LaMgSn (Pnma), (101) surface | RPBE (remark: on (101), next to La and Mg) | RPBE activation energy for N2* dissociation 0.93 eV
TbPdSb2 (terbium palladium antimonide) (#129), (001) surface plane | RPBE | RPBE activation energy for N2* dissociation 2.72 eV | dissociative adsorption barrier of gas-phase N2 (RPBE) 2.48 eV | RPBE dissociative adsorption energy of N2 (adjacent fragments) 1.71 eV | E_TS for N2 dissociation in RPBE 2.48 eV | ΔE_ads of undissociated N2 at the RPBE level -0.24 eV
ThRe2B2 (Fddd), (111) surface | RPBE (remark: on (111), nearest to B and Re) | RPBE activation energy for N2* dissociation 1.04 eV | RPBE dissociative adsorption energy of N2 (adjacent fragments) -2.14 eV
LaAgSi (I41md), (112) surface | RPBE (remark: on the Si side of (112), nearest to Si) | RPBE activation energy for N2* dissociation 0.62 eV | RPBE dissociative adsorption energy of N2 (adjacent fragments) -1.24 eV
HoHfN2 (holmium hafnium nitride) (#123), (110) surface plane | RPBE | RPBE activation energy for N2* dissociation 2.84 eV | dissociative adsorption barrier of gas-phase N2 (RPBE) 2.56 eV | E_TS for N2 dissociation in RPBE 2.56 eV | ΔE_ads of undissociated N2 at the RPBE level -0.28 eV
intermetallic TbPdGa2 (010) (#63) | RPBE (remark: on (010), nearest to Ga) | RPBE activation energy for N2* dissociation 1.73 eV | dissociative adsorption barrier of gas-phase N2 (RPBE) 1.46 eV | RPBE dissociative adsorption energy of N2 (adjacent fragments) 0.20 eV | E_TS for N2 dissociation in RPBE 1.46 eV
intermetallic Er2Ni2Pb (010) (#65) | RPBE | RPBE activation energy for N2* dissociation 1.22 eV | dissociative adsorption barrier of gas-phase N2 (RPBE) 0.42 eV | RPBE dissociative adsorption energy of N2 (adjacent fragments) -1.09 eV | E_TS for N2 dissociation in RPBE 0.42 eV | ΔE_ads of undissociated N2 at the RPBE level -0.80 eV
GdCo2Ni2B (gadolinium cobalt nickel boride) (#35), (001) surface plane | RPBE | RPBE activation energy for N2* dissociation 2.00 eV | dissociative adsorption barrier of gas-phase N2 (RPBE) 1.46 eV | RPBE dissociative adsorption energy of N2 (adjacent fragments) 0.80 eV | E_TS for N2 dissociation in RPBE 1.46 eV | ΔE_ads of undissociated N2 at the RPBE level -0.55 eV
Tm2Mo2C3 (thulium molybdenum carbide) (#12), (001) surface plane | RPBE | RPBE activation energy for N2* dissociation 1.47 eV | dissociative adsorption barrier of gas-phase N2 (RPBE) 0.74 eV | RPBE dissociative adsorption energy of N2 (adjacent fragments) -1.35 eV | E_TS for N2 dissociation in RPBE 0.74 eV | ΔE_ads of undissociated N2 at the RPBE level -0.73 eV